Calculated properties

We ran r2SCAN on ZrIrAl (No. 38) and found that its E_f is -0.90 eV per atom.

We ran r2SCAN on the La3CuSiS7(10-10) surface (No. 173) and found that its surface energy per unit area is 0.66 J m⁻².

When Co6Sn2B (No. 225) is calculated with r2SCAN, the bulk modulus B is 166 GPa.

When ordered CdTe0.2Se0.8 (No. 156) is calculated with r2SCAN, the electronic dielectric permittivity εel (r2SCAN meta-GGA) is 6.67.

We ran the study of adsorption in BEEF-vdW (on RPBE's structures) on the (110) surface of Au2TiAl (Fm-3m) and found that its BEEF-vdW ensemble uncertainty in the H adsorption energy is 0.11 eV, its BEEF-vdW ensemble spread in ΔE_ads(CO) is 0.33 eV and its BEEF-vdW error estimate for the adsorption energy of H relative to that of CO is 0.30 eV.

When the PtAu5(101) surface (No. 12) is calculated with r2SCAN, the electron work function is 5.30 eV.

We ran r2SCAN+rVV10 on Ir2Pt (No. 164) and found that its calculated energy band gap is 0.00 eV.

When SrLaAl3O7 (No. 35) is calculated with r2SCAN+rVV10, the bulk modulus B is 122 GPa.

When Zr2Au3 (No. 129) (face: (1 1 0), rich: Au) is calculated with r2SCAN+rVV10, the minimum surface energy among (110) terminations at the Au-rich end of the chemical potential range is 1.64 J m⁻² and the work function of the most stable (110) termination in the Au-rich limit is 4.35 eV.

We ran r2SCAN on MgB2C2 (No. 140) and found that its density is 2.55 g/cm³, its E_hull (compound itself excluded from the hull) is 150 meV per atom and its crystal binding energy relative to isolated atoms is 5.94 eV per atom.

When TlMgBr3 (No. 63) is calculated with HSE06, the calculated energy band gap is 4.15 eV.

When ErFe3Ge2 (No. 191) is calculated with r2SCAN, the atomic volume is 15.2 Å3/atom.